Computed values

r2SCAN-D4//ωB97X-D3(BJ) predicts that the gas-phase dissociation Ge(CH2tBu)Cl3 → GeCl3 + CH2tBu (remark: not checked against measurements) has a bond dissociation energy at 0 K of 2.96 eV.
PBE0-D3(BJ)//ωB97X-D3(BJ) gives the gas-phase dissociation SOBr2 → SBr2 + O (remark: not checked against measurements) a bond dissociation energy at 0 K of 4.24 eV.
CCSD(T)//ωB97X-D3(BJ) predicts that the gas-phase dissociation ReO3(OMe) → ReO2(OMe) + O (remark: not checked against measurements; some of this molecule's thresholds have a large triples correction) has a bond dissociation energy at 0 K of 5.83 eV.
PBE0-D3(BJ)//ωB97X-D3(BJ) gives the gas-phase dissociation CF3NO → CF2NO + F (parent molecule: trifluoronitrosomethane) (remark: not checked against measurements) a bond dissociation energy at 0 K of 3.96 eV.
PBE0-D3(BJ)//ωB97X-D3(BJ) predicts that the reaction PHBr2(g) → PBr2(g) + H(g) (remark: not checked against measurements) has a bond dissociation energy at 0 K of 2.90 eV.
B2GP-PLYP-D3(BJ)//ωB97X-D3(BJ) predicts that the gas-phase dissociation FeCl3 → FeCl2 + Cl (remark: not checked against measurements) has a bond dissociation energy at 0 K of 2.16 eV.
PBE0-D3(BJ)//ωB97X-D3(BJ) predicts that the gas-phase dissociation SiBr3I → SiBr2I + Br (remark: not checked against measurements) has a bond dissociation energy at 0 K of 3.62 eV.
PBE0-D3(BJ)//ωB97X-D3(BJ) gives the gas-phase dissociation AlCl2(NEtMe) → AlCl2 + NEtMe (remark: not checked against measurements) a bond dissociation energy at 0 K of 3.75 eV.